{"compound": "L21 Co₂FeAl", "system": "Cu incorporated on the Fe sublattice, 1 in 8", "method": "r2SCAN", "substitution energy [eV]": 1.45}
{"compound": "Zr₃Au₂Al", "space_group": "No. 227", "system": "Li incorporated on the Au sublattice, 1 in 8", "method": "PBEsol", "remark": "doubtful", "substitution energy [eV]": 1.29}
{"compound": "ZrTi₂V₃C₆", "space_group": "No. 12", "system": "Mn incorporated on the Ti sublattice, 1 in 4", "method": "PBEsol", "remark": "doubtful: it relaxed to a cell whose proportions differ from the given one's by over 8%", "substitution energy [eV]": 2.92}
{"compound": "GdAuCu₄", "space_group": "No. 216", "system": "Zn incorporated on the Cu sublattice, 1 in 16", "method": "HSE06", "remark": "doubtful: it includes the strain energy of another functional's geometry", "substitution energy [eV]": -0.27}
{"compound": "AlN", "system": "vanadium incorporated on the Al sublattice, 1 in 36", "method": "r2SCAN+rVV10", "remark": "doubtful: it includes the strain energy of another functional's geometry", "substitution energy [eV]": 2.15}
{"compound": "Au₅In₃", "space_group": "No. 63", "system": "Zn incorporated on the In sublattice (7-fold site), 1 in 12", "method": "PBEsol", "substitution energy [eV]": 0.19}
{"compound": "Sn₃Ge₄S₃Se₄", "space_group": "No. 8", "system": "Li incorporated on the Ge sublattice (site 2 of 4), 1 in 12", "method": "LDA", "remark": "doubtful: it includes the strain energy of another functional's geometry", "substitution energy [eV]": -1.63}
{"compound": "L12 NbRu₃", "system": "Pb incorporated on the Nb sublattice, 1 in 8", "method": "r2SCAN+rVV10", "remark": "doubtful", "substitution energy [eV]": 2.92}
{"compound": "TaNb₃As₂P₂", "space_group": "No. 5", "system": "S incorporated on the As sublattice (site 2 of 2), 1 in 8", "method": "HSE06", "remark": "doubtful: it includes the strain energy of another functional's geometry", "substitution energy [eV]": -0.64}
{"compound": "ordered Cd₀.₃₇₅Zn₀.₆₂₅Te", "space_group": "No. 8", "system": "Sb incorporated on the Te sublattice (site 6 of 8), 1 in 24", "method": "r2SCAN", "substitution energy [eV]": 1.66}
{"compound": "Cu₂InAlO₄", "space_group": "No. 51", "system": "Mg incorporated on the Cu sublattice (site 1 of 2), 1 in 8", "method": "r2SCAN", "substitution energy [eV]": -0.92}
{"compound": "Ru2Al3", "space_group": "I4/mmm", "system": "Au substituting for Al (next to 6 Al and 8 Ru), 1 in 15", "method": "WC", "remark": "doubtful: it includes the strain energy of another functional's geometry", "substitution energy [eV]": 2.19}
{"compound": "BaMgPdZn", "space_group": "No. 160", "system": "In incorporated on the Mg sublattice, 1 in 8", "method": "HSE06", "remark": "doubtful: it includes the strain energy of another functional's geometry", "substitution energy [eV]": -0.30}
{"compound": "PdAu2Sn3", "space_group": "R-3c", "system": "Ag substituting for Pd, 1 in 4", "method": "r2SCAN+rVV10", "substitution energy [eV]": 1.16}
{"compound": "ZrCoNiSn", "space_group": "F-43m", "system": "Ir substituting for Co, 1 in 8", "method": "r2SCAN", "remark": "doubtful: a missing or small moment may come from starting with too little spin, or none", "substitution energy [eV]": -0.77}
{"compound": "Ta₅NbC₆", "space_group": "No. 164", "system": "Mo incorporated on the Nb sublattice, 1 in 4", "method": "PBEsol", "substitution energy [eV]": 1.44}
{"compound": "Hf₃TiBi₂P₂", "space_group": "No. 156", "system": "Sb incorporated on the Bi sublattice (next to 6 Hf), 1 in 8", "method": "PBEsol", "substitution energy [eV]": -0.67}
{"compound": "Zr5Sb3Se", "space_group": "P63/mcm", "system": "S substituting for Se, 1 in 4", "method": "r2SCAN", "substitution energy [eV]": -1.02}
{"compound": "BeHgGeSe₄", "space_group": "No. 82", "system": "In incorporated on the Ge sublattice, 1 in 5", "method": "PET-OMat-S (machine-learned potential)", "substitution energy [eV]": -0.05}
{"compound": "Cr₃Al", "space_group": "No. 223", "system": "Sn incorporated on the Al sublattice, 1 in 8", "method": "SevenNet-0 (machine-learned potential)", "substitution energy [eV]": 1.25}
{"compound": "Cd₂HgZnTe₄", "space_group": "No. 160", "system": "Al incorporated on the Hg sublattice, 1 in 4", "method": "r2SCAN", "remark": "doubtful", "substitution energy [eV]": 0.07}
{"compound": "Sn2GeS3Se3", "space_group": "P3m1", "system": "Cl substituting for Se (site 2 of 3), 1 in 12", "method": "r2SCAN+D3(BJ)", "substitution energy [eV]": -1.11}
{"compound": "Mg7Ga4", "space_group": "P-6m2", "system": "Pb substituting for Ga (11-fold site), 1 in 12", "method": "TM", "remark": "doubtful: it includes the strain energy of another functional's geometry", "substitution energy [eV]": 0.53}
{"compound": "PtAg₂Cu₃", "space_group": "No. 8", "system": "Pd incorporated on the Pt sublattice, 1 in 9", "method": "SevenNet-l3i5 (machine-learned potential)", "substitution energy [eV]": 0.05}